optB88-vdW//rev-vdW-DF2 predicts that the reaction Ru(Cp)* + H* → Ru* + CpH* on Ru(10-15) (remark: the same calculation in rev-vdW-DF2 missed its lab check; the saddle is only one stage's, and another may be higher; the barrier may be far too high, as the path may not begin at the reactant's lowest pose; DFT didn't follow the whole path) has a barrier height from the separately adsorbed reactants of 1.64 eV.

RPBE//rev-vdW-DF2 predicts that the reaction AlH(CH3)2* + CoCl2* → AlH(CH3)2Cl* + CoCl* on Al/Co-terminated CoAl(110) (remark: the program warned about an electronic state; close to its periodic image, so may depend on the cell's size; only an estimate, as no saddle converged; further bonds break past the saddle) has a barrier height from the separately adsorbed reactants of 0.25 eV.

optB88-vdW//rev-vdW-DF2 gives the reaction between adsorbed CH and one oxygen adatom giving adsorbed OH and a carbon adatom on the (111) face of molybdenum (remark: the same calculation in rev-vdW-DF2 missed its lab check) a barrier height from the separately adsorbed reactants of 0.90 eV.

rev-vdW-DF2 predicts that the CH2CH(O)CHCH + O → CH2CH(O)CHC + OH reaction with all species adsorbed on Ir(111) (remark: this method missed its lab check) has a barrier height from the separately adsorbed reactants of 1.19 eV.

RPBE//rev-vdW-DF2 gives the reaction Ni(tmeda)Cl2* + H* → Ni(tmeda)Cl* + HCl* on Ni/Si-terminated NiSi(111) (tmeda: tetramethylethylenediamine) (remark: only an estimate, as no saddle converged; further bonds break past the saddle) a barrier height from the separately adsorbed reactants of 1.41 eV.

rev-vdW-DF2 gives the CHCHC + O → CCHC + OH reaction with all species adsorbed on Rh(211) (remark: this method missed its lab check; a much lower path may exist) a barrier height from the separately adsorbed reactants of 1.54 eV.

optB88-vdW//rev-vdW-DF2 gives the reaction AlF* + H* → Al* + HF* on Al-terminated Al3Ta(110) (remark: the same calculation in rev-vdW-DF2 missed its lab check; a lower path, on which other bonds change too, may exist) a barrier height from the separately adsorbed reactants of 1.58 eV.

rev-vdW-DF2 gives the reaction Cu(cod)* + O* → Cu(cyclo[CH2CH2CHCHCH2CHCHCH])* + OH* on Cu(111) (cod: 1,5-cyclooctadiene) (remark: this method missed its lab check; a lower minimum lies just before the saddle) a barrier height from the separately adsorbed reactants of 0.65 eV.

rev-vdW-DF2 gives the N2H4 + F → NH2NH + HF reaction with all species adsorbed on W(110) (remark: this method missed its lab check; a lower minimum lies just before the saddle) a barrier height from the separately adsorbed reactants of 0.80 eV.

rev-vdW-DF2 predicts that the reaction of adsorbed NH3 with adsorbed Br to form adsorbed NH2 and adsorbed HBr on the Si-terminated (111) surface of TiSi2 in the C54 structure (remark: this method missed its lab check) has a barrier height from the separately adsorbed reactants of 1.14 eV.

r2SCAN+rVV10//rev-vdW-DF2 gives the elementary step *Si3H8 + *Cl → *SiH3SiH2SiH2 + *HCl on the Si-terminated (011) surface of PtSi (b < a < c setting) (remark: the same calculation in rev-vdW-DF2 missed its lab check) a barrier height from the separately adsorbed reactants of 1.31 eV.

optB88-vdW//rev-vdW-DF2 predicts that the reaction Al(C2H5)2* + RhF6* → Al(C2H5)2F* + RhF5* on Al/Rh-terminated RhAl(110) (remark: the same calculation in rev-vdW-DF2 missed its lab check; only an estimate, as no saddle converged; the top lies below the separated reactants or products) has a barrier height from the separately adsorbed reactants of -1.23 eV.

RPBE//rev-vdW-DF2 gives the reaction SiN(CH3)2* + H* → HN(CH3)2* + Si* on Si-terminated TiSi(210) (axes b < c < a) (remark: the saddle is only one stage's, and another may be higher; DFT didn't follow the whole path) a barrier height from the separately adsorbed reactants of 1.09 eV.

optB88-vdW//rev-vdW-DF2 predicts that the reaction HCl* + O* → OH* + Cl* on Si-terminated CoSi2(111) (remark: the same calculation in rev-vdW-DF2 missed its lab check) has a barrier height from the separately adsorbed reactants of 0.04 eV.

RPBE//rev-vdW-DF2 gives the reaction CoCp(CO)2* + H* → Co(CO)2* + CpH* on Co(0001) (remark: only an estimate, as no saddle converged) a barrier height from the separately adsorbed reactants of 2.67 eV.

r2SCAN+rVV10//rev-vdW-DF2 predicts that the reaction TiNCl2* + H* → TiNCl* + HCl* on N/Ti-terminated TiN(100) (remark: the same calculation in rev-vdW-DF2 missed its lab check; freeing the products takes more than this barrier; only an estimate, as no saddle converged; a reactant or product has no intact minimum) has a barrier height from the separately adsorbed reactants of 2.66 eV.